compound & system & theory & remark & solution energy (taking up monoclinic TaON and giving off rutile TiO2) [eV per Ta] & size of the change in the vacuum-level discontinuity caused by doping [eV] \\
\hline
freestanding anatase (I41/amd) TiO$_{2}$ (101) slab with 6 cation layers & (2×1) slab cell, clean, 1 Ta-for-Ti and 1 N-for-O substitutions per 39 Å² surface unit cell, dopants at the slab centre & LDA on r²SCAN+rVV10 geometries & not checked against measurements & 0.605 & 0.01 \\